DFT-LDA run on MgTiIrIn in F-43m finished: lowest zone-center optical phonon frequency (negative if imaginary) = 146.9 1/cm